Computed values

compound & space group & case & functional & remark & result & measured \\
\hline
monoclinic HfCl₄ & P2/c, no. 13 & -3% [001] uniaxial strain & PET-MAD-S 1.6+D3(BJ) (machine-learned potential) & - & ΔE vs. the undeformed cell 3.063 meV/atom; uniaxial stress σ (positive in tension) -1.175 GPa & - \\
hexagonal Ca₂Ni₁₂As₄P₃ & P-6, no. 174 & - & GGA-PBE & - & magnetic moment per atom 0.00 μ_B/atom & - \\
monoclinic ordered MnS₀.₅Se₀.₅ & C2/m, no. 12 & -0.8% [001] uniaxial strain & LDA & - & largest single-site spin moment (m_max) 3.847 Bohr magnetons; hole conductivity effective mass (directional harmonic mean) 0.213 m_e & - \\
WN & P63mc & +1.5% biaxial strain in the (0001) plane & optB88-vdW & - & D(E) averaged from about 0.2 eV below to about 0.2 eV above EF 0.687 states/eV per atom; mean magnitude of the group velocity on the Fermi surface 3.833 10⁵ m/s & - \\
tetragonal In₅Sn₇ & I4mm, no. 107 & - & RPBE & doubtful: it includes the strain energy of another functional's geometry & heat of formation 0.12 eV per atom & - \\
tetragonal RbGaCuN₂ & P-4m2, no. 115 & +2% [001] uniaxial strain & LDA & - & unit cell dimension a 3.635 angstrom; cell length c 6.287 angstrom; crystallographic density Dx 4.933 g/cc; average nearest-neighbor distance 2.185 angstrom; shortest Ga nearest-neighbour distance 1.995 angstrom; distance from gallium to the furthest atom in its first coordination sphere 1.995 angstrom & - \\
rhombohedral ordered AlP₀.₅As₀.₅ & R3m, no. 160 & ε_biax = -1% in the (0001) plane & HSE06@PBE & - & computed Eg (direct) 2.964 eV & - \\
Ni6GaSi2 & P-62m & - & GGA-PBEsol & - & D(E) averaged from about 0.2 eV below to about 0.2 eV above EF 0.562 states/eV per atom & - \\
trigonal GaB₅N₄P₂ & P3m1, no. 156 & - & GFN1-xTB (tight binding) & - & D(E) averaged from about 0.4 eV below to about 0.4 eV above EF 0.367 states/eV per atom & - \\
rhombohedral ScInO₃ & R3c, no. 161 & - & GGA-PBEsol & - & lowest optical phonon frequency at Γ (imaginary shown as negative) 140.1 cm-1; ⟨ε∞⟩ 4.800; long-wavelength index of refraction (isotropic average) 2.191; double refraction (ne − no) -0.069 & - \\
rhombohedral Nb₅CN₄ & R-3m, no. 166 & pressure: 6 GPa & r²SCAN & - & D(E) averaged from about 0.2 eV below to about 0.2 eV above EF 0.394 states/eV per atom & - \\
trigonal CdHgZnS₃ & P3m1, no. 156 & - & GGA-PBEsol & - & lowest optical phonon frequency at Γ (imaginary shown as negative) 27.17 cm-1 & - \\
Hf4ZnSn & C2/m & +1.5% biaxial strain in the (001) plane & GGA-PBEsol & - & average volume per atom 20.5 A^3/atom & - \\
cubic Mg₃Sn & Pm-3m, no. 221 & - & GGA-PBEsol & doubtful & mean magnitude of the group velocity on the Fermi surface 11.26 10⁵ m/s & - \\
monoclinic Ca₃Ru₂S₇ & C2/m, no. 12 & pressure: 1 GPa & r²SCAN & - & computed Eg 0.00 eV & - \\
tetragonal TaRuCoAl & P4mm, no. 99 & pressure: 2 GPa & MACE-MPA-0 (machine-learned potential) & without LO-TO splitting & top zone-centre optical mode 345 cm-1 & - \\
tetragonal TaI₄ & P4/mcc, no. 124 & - & GGA-PBE & doubtful: it includes the strain energy of another functional's geometry & heat of formation -0.48 eV per atom & - \\
cubic DyAl & Pm-3m, no. 221 & - & PBEsol+U & - & average volume per atom 24.3 A^3/atom & - \\
KLaSnTiO6 & F-43m & - & RPBE & - & computed Eg 2.93 eV & - \\
orthorhombic ordered W₀.₇₅Mo₀.₂₅Se₂ & Pmm2, no. 25 & ε_biax = +1% in the (010) plane & PBE+D3(BJ) & - & unit cell dimension a 3.310 angstrom; cell length b 12.71 angstrom; cell length c 5.734 angstrom; crystallographic density Dx 8.808 g/cc; average nearest-neighbor distance 2.537 angstrom; shortest Mo nearest-neighbour distance 2.534 angstrom & - \\
tetragonal CsKV₂F₈ & P4/nmm, no. 129 & - & r²SCAN & - & magnetic moment per atom 0.00 μ_B/atom & - \\
cubic Si₅C₃ & P-43m, no. 215 & - & GGA-PBE & - & unit cell dimension a 4.671 angstrom; crystallographic density Dx 2.875 g/cc; average nearest-neighbor distance 2.000 angstrom; shortest C nearest-neighbour distance 1.973 angstrom; distance from carbon to the furthest atom in its first coordination sphere 1.973 angstrom & - \\
monoclinic ScIn₂AlO₆ & Cm, no. 8 & +1% [100] uniaxial strain, lateral dimensions fixed & GGA-PBE & doubtful & hole conductivity effective mass (directional harmonic mean) 2.831 m_e & - \\
tetragonal FeCo₂Mn & P4mm, no. 99 & - & r²SCAN & - & magnetic moment per atom 2.40 μ_B/atom & - \\
monoclinic MgZnMo₂O₈ & P2, no. 3 & - & GGA-PBE & - & heat of formation -2.06 eV per atom & - \\
In3AlO6 & R3 & - & GGA-PBEsol & doubtful & hole conductivity effective mass (directional harmonic mean) 2.467 m_e & - \\
ilmenite (TiFeO₃) & - & - & PBE+U & - & largest single-site spin moment (m_max) 3.591 Bohr magnetons & ordered moment = 4 μB (ilmenite, for Fe) \\
hexagonal MoRu & P-6m2, no. 187 & - & GGA-PBEsol & - & average volume per atom 14.3 A^3/atom & - \\
tetragonal Rb₂InScSe₄ & I-42m, no. 121 & - & AM05 & - & computed Eg 2.00 eV & - \\
Sr3Ni3SbAs2 & I41md & - & GGA-PBE & - & average volume per atom 22.7 A^3/atom & - \\
WMo2N3 & P-6m2 & - & GGA-PBE & doubtful: it includes the strain energy of another functional's geometry & total energy with respect to the P-3m1-ordered phase 2.637 meV/atom & - \\
monoclinic Sn₂Ge₂SSe₃ & Pm, no. 6 & ε_biax = -2% in the (001) plane & GW (G0W0 from PBE) & - & computed Eg (direct) 0.951 eV & - \\